Calculated properties

At the hybrid DFT (HSE06) level, Rb3Tb2TmTe6 (C2/m) (remark: 4f levels left out) shows a calculated VBM–CBM gap of 1.9 eV.
At the DFT (r2SCAN) level, hexagonal Rh6Ge2Si (P-62m) shows a L* (CIELAB colour) of 80, a CIE 1976 a* coordinate of 4, a CIE b* of 5 and a colour coordinate C* (CIELAB) of 6.
At the r2SCAN shifted to the HSE06 gap level, trigonal LiGaSiF6 (P312) shows an index of refraction at 589 nm for light polarized perpendicular to the c-axis of 1.52 and a c-axis refractive index at 589 nm of 1.51.
At the DFT (r2SCAN) level, monoclinic Ag9Ge2O8I (C2/m) shows an Ag 4d electron count per atom (filled states) of 9.8, a DOS-weighted average of E − EF over occupied Ag 4d states of -2.77 eV, a Ge 4s electron count per atom (filled states) of 0.5, a DOS-weighted average of E − EF over occupied Ge 4s states of -8.19 eV, a Ge 4p electron count per atom (filled states) of 1.0 and a DOS-weighted average of E − EF over occupied Ge 4p states of -5.26 eV.